hexagonal cadmium(0001)/ferroelectric orthorhombic hafnium oxide (100) | r²SCAN+rVV10 with HSE06 band edges (remark: this method failed a lab check: a barrier's change between two metals on one substrate) | n-type SBH: 1.11 eV | p-type SBH: 4.93 eV